formula  case  theory  remark  W 4f7/2 core-level shift with respect to the substrate line [eV]
bare W(110) slab  surface W atom (bonded to 10 W, and to 2 C and Ru of the adsorbate; 0.1 Å above the adsorbate-free surface's top heavy atom) beside intact adsorbed Ru(EtCp)2, surface coverage 0.88 nm⁻²  PBEsol ΔSCF on r²SCAN+rVV10 geometries  its lab check passed, but had no case like this; partly dissociated, with a bond stretched by over 18%  0.15